When F₆PdSc in P-1, no. 2 is calculated with PET-OMat-S (machine-learned potential), the mean atomic volume is 14.7 Å3/atom.

When CdInSbSe in R3m, no. 160 is calculated with DFT-PBEsol, the mean atomic volume is 31.4 Å3/atom.